Compound, Space group, System, Functional, Remark, Result
hexagonal Hf₄SiN₃, P6₃/mmc, -, r2SCAN+SOC, -, "near-Fermi-level density of states (DOS, window half-width ≈ 0.4 eV) 0.357 states/eV per atom"
Co3Ge2, R-3m, "(10-11) surface, 4.2 Å film", LDA, -, "near-Fermi-level density of states (DOS, window half-width ≈ 0.2 eV) 1.115 states/eV per atom; spin polarization ratio near the Fermi energy -46.96 %; largest local magnetic moment (spin contribution) 1.590 μ_B"
(101̄1) rhombohedral Ti₂Ni₂Zn₃ surface, R3̄m, film 10.7 angstroms in thickness, r²SCAN, -, avg. NN distance rNN 2.377 Å; z_max − z_min of the slab's atomic positions 9.593 Å; minimum interatomic distance 2.238 Å
monoclinic LiCoPO₄, C2/c, "V_O× (3-fold site), 42-atom simulation cell", r²SCAN, -, maximum host-atom displacement Δr_max 0.193 Å
monoclinic RbZnInAs₂, C2/m, -, PET-OMAD-S (machine-learned potential), -, lowest Γ-point phonon frequency excluding acoustic modes (imaginary reported as negative) 30.78 1/cm
BaAuGe, -, "thin film exposing the (112̄0) face, slab thickness of about 9 Å, surface indexed in the ordered cell", rVV10, -, work function 3.41 eV
Ba4N2FBr, R-3m, "C substituting for N, 1 in 8", HISS, -, calculated largest energy gap near the Fermi level 1.536 eV; calculated energy of the lowest unoccupied state relative to the highest occupied state 1.536 eV; total magnetization of the cell 1 μ_B; largest local magnetic moment (spin contribution) 0.702 μ_B
hexagonal Ti₅Si₃, -, "Bi_Ti (8-fold site), 1 in every 30 substituted", r²SCAN, -, energy of substitution 4.86 eV
monoclinic ordered AlP₀.₆As₀.₄, C2, "V_As×, 30-atom supercell, referenced to the pure elements", WC, doubtful: it includes the strain energy of another functional's geometry, defect formation enthalpy ΔHf 4.01 eV
Mg₃La₄Sc, -, "thin film exposing the (110) face, film thickness ~11 Å", GGA-PBEsol, -, "near-Fermi-level density of states (DOS, window half-width ≈ 0.2 eV) 1.368 states/eV per atom"
tetragonal TiRhCu, I4mm, "Oᵢ×, 27-atom supercell, referenced to the pure elements", r²SCAN, -, defect formation enthalpy ΔHf -1.51 eV
monoclinic ordered Hf₀.₇₅Ti₀.₂₅Se₂, P2/m, "2D sheet, thickness of 2 layers", HSE06+D3, -, calculated minimum direct band gap 0.803 eV
rhombohedral GaAl₇As₄Sb₄, R3m, "S_Sb (site 2 of 4), 1 in every 12 substituted", TM, doubtful: it includes the strain energy of another functional's geometry, energy of substitution -0.19 eV
Y5S7, C2/m, "neutral Y vacancy (site 3 of 3), 36-atom cell", r²SCAN, -, "near-Fermi-level density of states (DOS, window half-width ≈ 0.4 eV) 0.002 states/eV per atom"
orthorhombic CaZn₂AlSi, Imm2, -, r2SCAN+D3(BJ), doubtful: it includes the strain energy of another functional's geometry, ΔHf -0.38 eV per atom
hexagonal Hf₆GaSb₂, P6̄2m, -, r²SCAN, -, cell volume per atom 21.1 Å^3/atom
SrPdSi3, I4mm, "(100) surface, 4.3 Å film", HSE, -, "near-Fermi-level density of states (DOS, window half-width ≈ 0.2 eV) 0.404 states/eV per atom"
tetragonal Ir₄Co, I4/m, -, GGA-PBEsol, -, elastic stiffness constant C13 232.2 GPa; elastic stiffness constant C33 524.7 GPa; elastic stiffness constant C44 254.4 GPa; largest local magnetic moment (spin contribution) 1.129 μ_B; ν (Hill average) 0.243; polycrystalline longitudinal elastic wave velocity vl 5.494 km/s
(110) tetragonal SrLa₄Ag₅ surface, P4/mmm, film 10.7 angstroms in thickness, GGA-PBEsol, -, calculated Eg 0.00 eV
CuMoO₄-III, P1̄, "Zn_Cu, 1 in every 4 substituted", GAM, not the ground state, total magnetization of the cell 3 μ_B; largest local magnetic moment (spin contribution) 0.551 μ_B
Mo₂Pd₃, -, "thin film exposing the (001) face, approximately 10 Å thick, {100} in cubic notation, with silver replacing the outermost palladium", r²SCAN, -, work function 4.07 eV
Mg3MnO4, I4/mmm, "(100) surface, 6.4 Å film", HSE, not the ground state, largest local magnetic moment (spin contribution) 4.372 μ_B
monoclinic MgCd₅S₂Te₄, Cm, -, rev-vdW-DF2, -, calculated largest energy gap near the Fermi level 0.312 eV; calculated energy of the lowest unoccupied state relative to the highest occupied state 0.312 eV
(001) orthorhombic EuCoO₃ surface, -, film 10.5 angstroms in thickness, GGA-PBEsol, "doubtful: the cells may be in different spin or electronic states, so their differences needn't come from the stated change", E_surf 1.30 J m⁻²
Fe3Sn, P63/mmc, "(10-10) surface, 4.6 Å film", HSE, -, net spin moment 2.12 μB/atom
(112̄0) rhombohedral ScInSe₂ surface, R3m, film 5.7 angstroms in thickness, r2SCAN+SOC, doubtful: it includes the strain energy of another functional's geometry, E_surf 0.55 J m⁻²
(110) tetragonal MgAu₂Bi surface, P4/mmm, film 12.1 angstroms in thickness, PET-OMat-S (machine-learned potential), -, E_surf 0.52 J m⁻²
tetragonal RbK₂TeH, P4/mmm, "I_Te, 1 in every 8 substituted", mBEEF, doubtful, total magnetization of the cell 0.500 μ_B; largest local magnetic moment (spin contribution) 0.005 μ_B
Zr3Ti2C4N, Imm2, -, PET-OMat-S (machine-learned potential), -, transverse acoustic velocity vT in polycrystalline form 5.058 km/s; Debye temperature (elastic) 730.7 K
monoclinic BiAsSe₂S, C2/m, -, HSE06+D3(BJ), -, calculated Eg 0.56 eV
(101̄0) hexagonal PdNi₅ surface, P6̄2m, film 11.3 angstroms in thickness, HSE, doubtful: it includes the strain energy of another functional's geometry, E_surf 1.50 J m⁻²
monoclinic BaCF, C2/m, -, mBEEF, -, me* 0.94 m₀